| Crystal | Symmetry | Theory | Result |
|---|---|---|---|
| AgInGa4Te8 | C2, No. 5 | r2SCAN+rVV10 | density of states effective mass for electrons 0.19 m_0; conduction band effective density of states N_c at 300 K 2.1e+18 cm⁻³; energy separation to the next conduction band 0.66 eV; hole effective mass m_p* 0.60 m_0; m_h* (DOS) 0.80 m_0; valence-band effective DOS at 300 K 1.8e+19 cm⁻³ |
| Ca2MgFe(CO3)4 | P-1 | r2SCAN+U | density of states effective mass for electrons 2.6 m_0; conduction band effective density of states N_c at 300 K 1e+20 cm⁻³; ΔE to next CB (same spin) 0.14 eV; absolute energy difference between the majority- and minority-spin conduction band edges 0.73 eV; m_h* (DOS) 18 m_0; valence-band effective DOS at 300 K 2e+21 cm⁻³ |
| EuBr2 | P4/n, No. 85 | r2SCAN+rVV10 | density of states effective mass for electrons 0.50 m_0; conduction band effective density of states N_c at 300 K 9e+18 cm⁻³; ΔE to next CB (same spin) 0.17 eV; absolute energy difference between the majority- and minority-spin conduction band edges 0.51 eV; m_h* (DOS) 36 m_0; valence-band effective DOS at 300 K 5.5e+21 cm⁻³ |
| C10H10Ag3N3O12S2 | Pc, No. 7 | r2SCAN+rVV10 | density of states effective mass for electrons 5.3 m_0; conduction band effective density of states N_c at 300 K 3.1e+20 cm⁻³; energy separation to the next conduction band 0.00 eV; hole effective mass m_p* 6.7 m_0; m_h* (DOS) 5.4 m_0; valence-band effective DOS at 300 K 3.1e+20 cm⁻³ |
| LiGa2NbO6 | C2/c, No. 15 | r2SCAN meta-GGA | density of states effective mass for electrons 2.5 m_0; conduction band effective density of states N_c at 300 K 1e+20 cm⁻³; energy separation to the next conduction band 0.38 eV; hole effective mass m_p* 1.9 m_0; m_h* (DOS) 3.3 m_0; valence-band effective DOS at 300 K 1.5e+20 cm⁻³ |
| Ca2CrRuO6 | C2/m | r2SCAN+U | density of states effective mass for electrons 2.7 m_0; conduction band effective density of states N_c at 300 K 1.1e+20 cm⁻³; ΔE to next CB (same spin) 0.14 eV; absolute energy difference between the majority- and minority-spin conduction band edges 1.27 eV; hole effective mass m_p* 3.5 m_0; m_h* (DOS) 5.1 m_0 |
| SrYMnSe4 | P2_1/m, No. 11 | r2SCAN+rVV10 | density of states effective mass for electrons 2.3 m_0; conduction band effective density of states N_c at 300 K 9e+19 cm⁻³; ΔE to next CB (same spin) 0.00 eV; hole effective mass m_p* 0.35 m_0; m_h* (DOS) 3.2 m_0; valence-band effective DOS at 300 K 1.5e+20 cm⁻³ |
| Cs3Rb2TlCl6 | C2/m, No. 12 | r2SCAN+rVV10 | density of states effective mass for electrons 1.5 m_0; conduction band effective density of states N_c at 300 K 4.7e+19 cm⁻³; energy separation to the next conduction band 0.55 eV; hole effective mass m_p* 3.7 m_0; m_h* (DOS) 4.7 m_0; valence-band effective DOS at 300 K 2.5e+20 cm⁻³ |
| NaAgGaF6 | P4_2nm, No. 102 | r2SCAN meta-GGA | density of states effective mass for electrons 10 m_0; conduction band effective density of states N_c at 300 K 8.1e+20 cm⁻³; ΔE to next CB (same spin) 0.00 eV; m_h* (DOS) 33 m_0; valence-band effective DOS at 300 K 4.8e+21 cm⁻³; E(VB) − E(VB−1) in the spin channel of the valence-band maximum 0.00 eV |
| YAg2F5 | Pnma, No. 62 | r2SCAN meta-GGA | density of states effective mass for electrons 0.51 m_0; conduction band effective density of states N_c at 300 K 9.2e+18 cm⁻³; energy separation to the next conduction band 1.46 eV; hole effective mass m_p* 7.2 m_0; m_h* (DOS) 14 m_0; valence-band effective DOS at 300 K 1.2e+21 cm⁻³ |
| CoBPO4(OH)2 | P3_121, No. 152 | r2SCAN+U | density of states effective mass for electrons 25 m_0; conduction band effective density of states N_c at 300 K 3.1e+21 cm⁻³; ΔE to next CB (same spin) 0.00 eV; absolute energy difference between the majority- and minority-spin conduction band edges 1.35 eV; m_h* (DOS) 17 m_0; valence-band effective DOS at 300 K 1.7e+21 cm⁻³ |
| Ce2ThS5 | Pnma, No. 62 | r2SCAN meta-GGA | density of states effective mass for electrons 0.87 m_0; conduction band effective density of states N_c at 300 K 2e+19 cm⁻³; ΔE to next CB (same spin) 0.08 eV; absolute energy difference between the majority- and minority-spin conduction band edges 0.29 eV; hole effective mass m_p* 24 m_0; m_h* (DOS) 8.2 m_0 |